{"compound": "Cmcm V2B3(010) on Pm-3m YPt3(100)", "method": "r2SCAN+rVV10", "interface separation energy [J m-2]": 6.37, "minimum interfacial distance [Å]": 2.47, "contact potential difference [eV]": -0.98}
{"compound": "P63/m Nb3Se4(10-10) on I4/mcm Nb5Si3(100)", "method": "r2SCAN+rVV10", "interface separation energy [J m-2]": 2.01, "minimum interfacial distance [Å]": 2.47, "contact potential difference [eV]": -0.82}
{"compound": "tetragonal Ba₂Nb₅O₉(001)/orthorhombic BaTiO₃(100)", "method": "r2SCAN+rVV10", "remark": "this method failed a lab check: work of separation", "interface separation energy [J m-2]": 2.92}
{"compound": "Fd-3m ZnAl2O4(110) on Fd-3m MgAl2O4(110)", "method": "r2SCAN+rVV10", "interface separation energy [J m-2]": 4.82, "minimum interfacial distance [Å]": 1.91, "interface dipole Δ [eV]": 1.07}
{"compound": "trigonal Sb₂Te(0001)/monoclinic Ni₃Sn₄(001)", "method": "r2SCAN+rVV10", "interface separation energy [J m-2]": 1.02, "minimum interfacial distance [Å]": 2.47, "contact potential difference [eV]": 0.02}
{"compound": "Ba(110) on V2C(110) (ζ-Fe2N structure)", "method": "r2SCAN+rVV10", "work of interfacial separation per unit area [J m-2]": 1.98, "work of adhesion (capped at twice the metal surface energy) [J m-2]": 0.80, "equilibrium contact angle [deg]": 0, "interfacial distance [Å]": 2.11}
{"compound": "orthorhombic TiSi(001)/fcc Pd(111)", "method": "r2SCAN+rVV10", "interface separation energy [J m-2]": 4.21, "minimum interfacial distance [Å]": 2.28, "contact potential difference [eV]": -1.38}
{"compound": "trigonal MgO₂H₂(0001)/cubic KTaO₃(110)", "method": "r2SCAN+rVV10", "interface separation energy [J m-2]": 0.48, "minimum interfacial distance [Å]": 1.70, "interface dipole Δ [eV]": -1.46}